DFT results

| compound | symmetry | system | functional | V/N [Å³ per atom] |
|---|---|---|---|---|
| Li2La2Ti3O10 | I4/mmm | - | DFT-PBEsol | 11 |
| Pb2SSe | R-3m | +0.75% biaxial strain in the (0001) plane | DFT-PBE | 29 |